Simulation summary

Y2H2SOSe2 [Pm] / MACE-MPA-0 (machine-learned potential) / highest zone-centre vibration of the computed cell: 3591 cm⁻¹
CdZn3Se3Te [Cm], under uniaxial strain of -1.5% in the [001] direction / HSE06 / lowest optical phonon at the zone centre (negative if imaginary): 35.56 cm⁻¹
CaYPt2 [P4/mmm], under uniaxial strain of +0.75% in the [001] direction / LDA / lowest optical phonon at the zone centre (negative if imaginary): 77.81 cm⁻¹
ZrTe2S [P21/m] / HSE06+D3(BJ) (remark: doubtful: this method may have relaxed the cell to another structure than the given one) / density of states within about 0.4 eV of the Fermi level: 0.155 states/eV per atom
InPO4 [Cmmm] / HSE06 / formation energy: -1.6 eV/atom
Ti5MoC3N3 [P3m1] / AM05 / density of states within about 0.4 eV of the Fermi level: 0.354 states/eV per atom
Ga5NAs4 [R3m] / r²SCAN / density of states within about 0.2 eV of the Fermi level: 0.056 states/eV per atom
FrOsF6 [R-3m], -2% biaxial strain in the (10-10) plane / PBEsol / largest spin moment on one atom: 1.585 μB / energy relative to the unstrained cell: 1.348 meV/atom / mean in-plane stress, positive in tension: -0.588 GPa
YCdCu [I4mm], cell parameters taken from YAgCu / r²SCAN-L / density of states within about 0.2 eV of the Fermi level: 0.548 states/eV per atom / mean Fermi velocity: 4.221 10⁵ m/s
MnHfO3 [R-3] / PBEsol / bulk modulus: 158 GPa
Cs2PuCl6 [P-3m1] / PBEsol / lowest optical phonon at the zone centre (negative if imaginary): 38.39 cm⁻¹
Ga2TeS [R3m] / r²SCAN+D3(BJ)-ATM / volume: 22 Å³/atom
BaSrScAsO6 [F-43m] / HSE06 / computed smallest direct gap: 5.076 eV
ScGaZnO4 [R3m] / r²SCAN / computed band gap: 2.9 eV
Ca2Ag3Au3Ga4 [Imm2] / PBEsol / formation energy: -0.4 eV/atom
ZrGaAl2 [I4/mmm], 5 GPa / SCAN / volume: 17 Å³/atom
TaTiSi2 [Amm2] / r²SCAN / resistivity at 300 K: 27 μΩ cm
KAlSeTe [I212121] / r²SCAN / static dielectric constant: 9
Ti2ZrC3 [Immm] / HISS / computed band gap: 0.0 eV
Sr2Li2CoO2S2 [I4/mmm], under uniaxial strain of +1.5% in the [001] direction / PBEsol / lowest optical phonon at the zone centre (negative if imaginary): 98.25 cm⁻¹
SrLa2Te2F4 [I4/mmm] / DD-RSH-CAM / computed smallest direct gap: 1.799 eV
ZrVN2 [P-6] / optB86b-vdW / formation energy: -1.4 eV/atom
Ti6InSn [P-6m2] / HISS (remark: without LO-TO splitting) / highest zone-center phonon: 296 cm-1
PdAuIn2 [P4/mmm], at 10 GPa / HSE06 (remark: without LO-TO splitting) / highest zone-center phonon: 173 cm-1